DFT results

TiBr4 adsorbed on a full inhibitor layer of aniline (bound by aniline → C6H6N* + ½ H2; 1.9 per nm²), less one molecule per cell, on bare ruthenium(0001) (1.57 nm² cell) was studied in r2SCAN+rVV10 (remark: a better pose may have been missed), where its minimum interatomic distance between Br of the adsorbed molecule and Ru of the substrate surface equals 2.57 angstrom, its shortest distance from the molecule's Ti to an inhibitor's N equals 2.17 angstrom, its z-position of the precursor Ti relative to the top heavy atom of the undisturbed layer equals 1.9 angstrom and its Bader charge of the adsorbate equals -0.14 e.